Within r2SCAN+rVV10 with HSE06 band edges, PbI2 on Mo0.25W0.75Se2 (remark: this method failed a lab check: barrier for holes) is found to have a barrier height for holes going from Mo₀.₂₅W₀.₇₅Se₂ to PbI₂ of 1.45 eV. Within r2SCAN+rVV10, the hexagonal BN(0001)/MgTiO₃(0001) interface is found to have a work of separation per unit area of 0.520 J m-2, a smallest cross-interface atomic separation of 2.49 Å and an interface dipole potential step ΔV of -0.533 eV. Within HSE06 + spin-orbit coupling, the interface of In₀.₃₁₂₅Ga₀.₆₈₇₅As₀.₃₇₅P₀.₆₂₅ with Sn₀.₁₂₅Ge₀.₈₇₅, (110) orientation, at the in-plane lattice constant of Ge (remark: this method failed a lab check: barrier for electrons) is found to have a barrier height for electrons going from In0.3125Ga0.6875As0.375P0.625 to Sn0.125Ge0.875 of -0.282 eV. the Ir–ZnS(001) interface was studied in r²SCAN, where its areal energy density of the interface equals 2.02 J m-2. Within r²SCAN, the a-SiO₂/a-HfO₂ heterostructure with a ternary oxide interlayer of 75 cation% Sn and 25 cation% Ga (remark: a learned potential made the glass) is found to have a shift in threshold voltage of 0.114 V, a thickness added by the inserted layer of 2.60 Å and a relative energy per cation (crystalline oxide = 0) of 0.683 eV. Ho on BP(001) was studied in r2SCAN with HSE06 band edges (remark: this method failed a lab check: a barrier's change between two contacts on one III–V crystal; this method failed a lab check: a barrier's change between two nitrides or other such compounds on Si or Ge; 4f levels left out), where its electron barrier height equals 0.735 eV and its hole barrier height equals 1.21 eV. AgEuCaSi₃ [Fmmm] was studied in r²SCAN, where its bulk elastic modulus equals 68 GPa. Within r2SCAN+rVV10, the TiO₂(101) [I4₁/amd]/MgB₉N(101̄1) interface is found to have a work of separation per unit area of 2.19 J m-2, a smallest cross-interface atomic separation of 1.41 Å and an interface dipole potential step ΔV of 0.721 eV. P63/mmc Ru(0001) on P63/mmc NbSe2(0001) was studied in r2SCAN+rVV10, where its work of separation per unit area equals 1.97 J m-2, its smallest cross-interface atomic separation equals 2.44 Å and its contact potential difference Φ(Ru) − Φ(NbSe₂) equals -0.552 eV. YAg(110)/ZnRh₂O₄(110) was studied in r2SCAN+rVV10 with HSE06 band edges (remark: this method failed a lab check: a barrier's change between two metals on one substrate), where its electron barrier height equals 0.945 eV and its hole barrier height equals 1.99 eV. 1L-SnSe₂/1L-PtTeS was studied in r2SCAN+rVV10 with HSE06 band edges, where its barrier height for electrons going from PtTeS to SnSe₂ equals 0.106 eV. the SiO₂(100) [I4̄2d]/MgS(100) interface was studied in r2SCAN+rVV10, where its work of separation per unit area equals 0.419 J m-2, its smallest cross-interface atomic separation equals 1.91 Å and its interface dipole potential step ΔV equals 0.771 eV.